When Fr<sub>2</sub>AmF<sub>6</sub> (#164) is calculated with r2SCAN, the electron effective mass m<sub>n</sub>* (density of states) is 18 m_0, the N<sub>C</sub> (300 K) is 1.9e+21 per cm³, the splitting between the lowest CB and the next like-spin CB is 0.08 eV, the separation between the spin-up and spin-down conduction band minima is 1.90 eV, the density of states effective mass of holes is 18 m_0 and the VB effective density of states at 300 K is 2e+21 per cm³.
We ran r²SCAN+rVV10 on BaPuBr<sub>4</sub> (#15) and found that its electron effective mass m<sub>n</sub>* (density of states) is 5.1 m_0, its N<sub>C</sub> (300 K) is 2.9e+20 per cm³, its splitting between the lowest CB and the next like-spin CB is 0.10 eV, its separation between the spin-up and spin-down conduction band minima is 0.66 eV, its effective mass (holes) is 49 m_0 and its density of states effective mass of holes is 20 m_0.
We ran r²SCAN+rVV10 on NbPOCl8 (Pnma) and found that its electron effective mass m<sub>n</sub>* (density of states) is 22 m_0, its N<sub>C</sub> (300 K) is 2.5e+21 per cm³, its energy separation to the next conduction band is 0.00 eV, its effective mass (holes) is 14 m_0, its density of states effective mass of holes is 13 m_0 and its VB effective density of states at 300 K is 1.2e+21 per cm³.
When C6H16Cl2GeP2 (C2/c) is calculated with r²SCAN+rVV10, the electron effective mass m<sub>n</sub>* (density of states) is 2.7 m_0, the N<sub>C</sub> (300 K) is 1.1e+20 per cm³, the energy separation to the next conduction band is 0.10 eV, the effective mass (holes) is 6.7 m_0, the density of states effective mass of holes is 7.8 m_0 and the VB effective density of states at 300 K is 5.5e+20 per cm³.
We ran r2SCAN on ThMgIr<sub>2</sub>H<sub>6</sub> (#166) and found that its electron effective mass m<sub>n</sub>* (density of states) is 4.2 m_0, its N<sub>C</sub> (300 K) is 2.2e+20 per cm³, its energy separation to the next conduction band is 0.75 eV, its effective mass (holes) is 0.40 m_0, its density of states effective mass of holes is 0.74 m_0 and its VB effective density of states at 300 K is 1.6e+19 per cm³.
We ran r2SCAN on LaAl(BO<sub>3</sub>)<sub>2</sub> (#148) and found that its electron effective mass m<sub>n</sub>* (density of states) is 7.6 m_0, its N<sub>C</sub> (300 K) is 5.3e+20 per cm³, its energy separation to the next conduction band is 0.18 eV, its effective mass (holes) is 3.9 m_0, its density of states effective mass of holes is 14 m_0 and its VB effective density of states at 300 K is 1.2e+21 per cm³.
We ran r²SCAN+rVV10 on La3CuSe6 (P21/m) and found that its electron effective mass m<sub>n</sub>* (density of states) is 1.7 m_0, its N<sub>C</sub> (300 K) is 5.4e+19 per cm³, its energy separation to the next conduction band is 0.00 eV, its effective mass (holes) is 1.0 m_0, its density of states effective mass of holes is 1.9 m_0 and its VB effective density of states at 300 K is 6.4e+19 per cm³.
When Cu<sub>2</sub>GaAlS<sub>4</sub> (#121) is calculated with r2SCAN, the electron effective mass m<sub>n</sub>* (density of states) is 0.25 m_0, the N<sub>C</sub> (300 K) is 3.1e+18 per cm³, the energy separation to the next conduction band is 0.92 eV, the effective mass (holes) is 0.98 m_0, the density of states effective mass of holes is 1.9 m_0 and the VB effective density of states at 300 K is 6.4e+19 per cm³.
When AlAsO<sub>4</sub> (#152) is calculated with r2SCAN, the electron effective mass m<sub>n</sub>* (density of states) is 0.50 m_0, the N<sub>C</sub> (300 K) is 8.9e+18 per cm³, the energy separation to the next conduction band is 1.13 eV, the effective mass (holes) is 9.3 m_0, the density of states effective mass of holes is 16 m_0 and the VB effective density of states at 300 K is 1.5e+21 per cm³.
We ran r²SCAN+U on Tl2UF6 (Immm) and found that its electron effective mass m<sub>n</sub>* (density of states) is 16 m_0, its N<sub>C</sub> (300 K) is 1.5e+21 per cm³, its splitting between the lowest CB and the next like-spin CB is 0.01 eV, its separation between the spin-up and spin-down conduction band minima is 0.91 eV, its effective mass (holes) is 6.8 m_0 and its density of states effective mass of holes is 3.1 m_0.
When Cs<sub>2</sub>EuI<sub>4</sub> (#139) is calculated with r²SCAN+rVV10, the electron effective mass m<sub>n</sub>* (density of states) is 0.75 m_0, the N<sub>C</sub> (300 K) is 1.6e+19 per cm³, the splitting between the lowest CB and the next like-spin CB is 0.49 eV, the separation between the spin-up and spin-down conduction band minima is 0.52 eV, the effective mass (holes) is 31 m_0 and the density of states effective mass of holes is 17 m_0.
When Ti<sub>3</sub>O<sub>4</sub> (#42) is calculated with r²SCAN+U, the electron effective mass m<sub>n</sub>* (density of states) is 0.64 m_0, the N<sub>C</sub> (300 K) is 1.3e+19 per cm³, the splitting between the lowest CB and the next like-spin CB is 0.23 eV, the effective mass (holes) is 3.5 m_0, the density of states effective mass of holes is 6.8 m_0 and the VB effective density of states at 300 K is 4.5e+20 per cm³.